Computed values

Task: estimate the r²SCAN+U result for lanthanum copper nickel oxide (La2CuNiO6) (R-3).
Answer: atomic volume 11.4 A^3/atom

Q: What does r²SCAN+U give for strontium manganese chromium oxide (SrMnCr2O8) (P-3m1)?
A: The electron effective mass mn* (density of states) is 3.2 m_0, the effective density of states for electrons at T = 300 K is 1.5e+20 cm⁻³, the energy offset of the next same-spin conduction band is 0.15 eV, the energy separation to the opposite-spin conduction band minimum is 0.13 eV, the hole mass is 6.6 m_0 and the mh* (DOS) is 11 m_0.

Task: estimate the HSE result for manganese indium bromide (Mn3In2Br8) (C2/m).
Answer: largest unsigned sphere-projected magnetic moment among manganese sites 4.55 Bohr magnetons

Q: What does r²SCAN+U give for caesium nickel fluoride (R-3m)?
A: The me* in the ab plane is 16 m_0.